[r²SCAN] MnPt5Bi (space group P4/mmm): absorption of a small sphere in water (400 to 700 nm) = 12 μm²/μm³, absorption of a small sphere in water (700 to 1350 nm) = 3.2 μm²/μm³
[r²SCAN] NiCu3 (space group Pmmm): absorption of a small sphere in water (400 to 700 nm) = 19 μm²/μm³, absorption of a small sphere in water (700 to 1350 nm) = 4.3 μm²/μm³
[r²SCAN] La5Ru3In2 (space group I213): absorption of a small sphere in water (400 to 700 nm) = 12 μm²/μm³, absorption of a small sphere in water (700 to 1350 nm) = 4.5 μm²/μm³
[r²SCAN] Mo2Co3Ir3 (space group P-6m2): absorption of a small sphere in water (400 to 700 nm) = 6.1 μm²/μm³, absorption of a small sphere in water (700 to 1350 nm) = 2.3 μm²/μm³
[r2SCAN+rVV10] Ba2ZnBi5 (space group I4mm): absorption of a small sphere in water (400 to 700 nm) = 22 μm²/μm³, absorption of a small sphere in water (700 to 1350 nm) = 4.5 μm²/μm³
[r²SCAN] Pd5SnSi (space group P4/mmm): absorption of a small sphere in water (400 to 700 nm) = 17 μm²/μm³, absorption of a small sphere in water (700 to 1350 nm) = 3.6 μm²/μm³
[r²SCAN] Ca2Pt7GaSi3 (space group I-4m2): absorption of a small sphere in water (400 to 700 nm) = 16 μm²/μm³, absorption of a small sphere in water (700 to 1350 nm) = 4.0 μm²/μm³
[r²SCAN] Ta3Al (space group Pm-3n): absorption of a small sphere in water (400 to 700 nm) = 13 μm²/μm³, absorption of a small sphere in water (700 to 1350 nm) = 5.0 μm²/μm³
[r2SCAN+U] CuPd2PtO6 (space group Cmmm): absorption of a small sphere in water (400 to 700 nm) = 13 μm²/μm³, absorption of a small sphere in water (700 to 1350 nm) = 4.8 μm²/μm³
[r²SCAN] Sc2ZrB6 (space group P6/mmm): absorption of a small sphere in water (400 to 700 nm) = 11 μm²/μm³, absorption of a small sphere in water (700 to 1350 nm) = 14 μm²/μm³
[r²SCAN] Sc6Rh7Al16 (space group Fm-3m): absorption of a small sphere in water (400 to 700 nm) = 18 μm²/μm³, absorption of a small sphere in water (700 to 1350 nm) = 6.7 μm²/μm³
[r²SCAN] Hf2TaFe (space group P4/mmm): absorption of a small sphere in water (400 to 700 nm) = 15 μm²/μm³, absorption of a small sphere in water (700 to 1350 nm) = 4.7 μm²/μm³